DFT results

We ran PBE+D3(BJ) on YI$_{3}$ (P$\bar{3}$1m, no. 162) (keeping the BiI$_{3}$ lattice) and found that its lowest optical phonon at the zone centre (negative if imaginary) is 39.29 cm⁻¹, its mean electronic relative permittivity is 4.434, its long-wavelength refractive index (mean over directions) is 2.106 and its birefringence (extraordinary less ordinary index) is -0.133.

We ran PET-MAD-S 1.6 (machine-learned potential) on In$_{3}$AsSb$_{2}$ (I$\bar{4}$m2, no. 119) and found that its lowest optical phonon at the zone centre (negative if imaginary) is 45.25 cm⁻¹.

When InScYN$_{3}$ (I4mm, no. 107) is calculated with PBEsol, the lowest optical phonon at the zone centre (negative if imaginary) is 79.88 cm⁻¹.

We ran GFN1-xTB (tight binding) on GaInPAs (P3m1, no. 156) and found that its lowest optical phonon at the zone centre (negative if imaginary) is 38.81 cm⁻¹.